DFT results

lithium antimony hexafluoride (R-3, #148), (10-10) face, 4.5 Å film
functional: r2SCAN+D3(BJ)-ATM+SOC
electron affinity: 6.40 eV

TaNbC2 (P-3m1), B substituting for C (next to 4 Nb and 1 Ta), 1 in 16
functional: DFT-PBEsol
remark: doubtful
substitution energy: 0.57 eV

vanadium(IV) oxybromide (Immm, #71)
functional: rVV10
density of states within about 0.2 eV of the Fermi level: 0.364 states/eV per atom
mean Fermi velocity: 1.105 10⁵ m/s
spin polarisation near the Fermi level: 99.99 %
largest spin moment on one atom: 0.855 μB

wolframite-type magnesium molybdate, scandium on the magnesium site (Sc_Mg), 1 in 4
functional: DFT-r2SCAN
net spin moment of the cell: 1 μB
largest spin moment on one atom: 0.478 μB

Cs₂AgAs (Cmcm, #63), neutral copper interstitial defect (Cuᵢ), 32-atom cell
functional: SCAN+rVV10
calculated widest gap near the Fermi level: 0.291 eV
calculated gap between filled and empty levels: 0.000 eV

NiB (Pnma), (001) surface, 11.8 Å film
functional: BEEF-vdW
work function: 5.01 eV

In₇P₃AsSb₃ (Cm, #8), neutral phosphorus-on-indium antisite (P_In) (site 6 of 7), 42-atom cell, from the pure elements
functional: PET-OMat-S (machine-learned potential)
defect formation energy: 1.85 eV

ordered Mg₀.₅Cd₀.₅S₀.₅Se₀.₅ (Pm, #6), (010) face, 14.6 Å film
functional: DFT-HSE06
ionization potential: 6.64 eV

LaZn₂In, thin (001)-oriented layer, about 8 Å thick (on the ordered crystal's own axes), with Cd for the outermost In
functional: DFT-PBEsol
work function: 3.61 eV

Zr₂Ge, thin (100)-oriented layer, about 10 Å thick, with Hf for the outermost Zr
functional: DFT-HSE06
work function: 3.83 eV

caesium manganese chloride (R3m, #160), indium on the manganese site (In_Mn) (site 2 of 3), 1 in 6
functional: DFT-PBEsol
lattice constant a: 7.246 Å
lattice constant c: 27.22 Å
mean distance from the doped site to its 6 nearest neighbours: 2.715 Å
change in volume per atom: 3.675 %

MgHg₂Se₃ (Imm2, #44), (100) face, 10.8 Å film
functional: WC
electron affinity: 4.65 eV